When TiSnS4 in Imma is calculated with GGA-PBE, the a is 6.980 angstrom, the b-axis lattice constant is 7.435 angstrom, the lattice parameter c is 10.38 angstrom, the mass per unit volume is 3.633 g/cm³, the average nearest-neighbor distance is 2.482 angstrom and the min. Sn–1NN distance is 2.573 angstrom.